According to MACE-MPA-0 (machine-learned potential), intermetallic TaRuNiAl [P4mm] (remark: doubtful: it relaxed to a cell whose proportions differ from the given one's by over 8%) has a ΔE_f of -0.5 eV per atom.
According to PBEsol, PbZnSeTe [Cc] has a ΔE_f of -0.4 eV per atom.
At the HSE06 level, rubidium lithium sulfide (RbLiS) [P-6m2] (remark: doubtful: it includes the strain energy of another functional's geometry) shows a ΔE_f of -1.2 eV per atom.
At the LDA level, Ag2B2SSe3 [C2] shows a ΔE_f of -0.1 eV per atom.
According to rMS-RPBEl, barium calcium copper silicide (BaCaCu4Si4) [Cmmm] has a ΔE_f of -0.3 eV per atom.
According to PET-OMat-S (machine-learned potential), intermetallic Ta4NiCo [I422] has a ΔE_f of -0.2 eV per atom.
At the SG4 level, indium gallium sulfide (InGa2S2) [R3m] shows a ΔE_f of -0.3 eV per atom.
At the HSE06 level, Heusler MnNi2Sb [Fm-3m] shows a ΔE_f of -0.3 eV per atom.
At the PET-OMat-S (machine-learned potential) level, Nb2CN [Pmma] shows a ΔE_f of -0.8 eV per atom.
At the r2SCAN level, intermetallic ZrZn3 [Pm-3m] shows a ΔE_f of -0.3 eV per atom.
At the vdW-DF3-opt1 level, intermetallic MgPt2Cd [I4/mmm] shows a ΔE_f of -0.6 eV per atom.
According to LDA, intermetallic Sc3Cu2Al [P4/mmm] has a ΔE_f of -0.4 eV per atom.
According to LDA, strontium hafnium aluminum oxide (Sr2HfAlO6) [Fm-3m] has a ΔE_f of -3.6 eV per atom.
At the SevenNet-l3i5 (machine-learned potential) level, rubidium aluminum telluride (RbAlTe2) [C2/c] shows a ΔE_f of -0.8 eV per atom.
At the r2SCAN level, MgCu4Al [F-43m] shows a ΔE_f of -0.1 eV per atom.
At the LDA level, strontium bismuth sulfide (SrBi2S4) [R-3m] shows a ΔE_f of -1.0 eV per atom.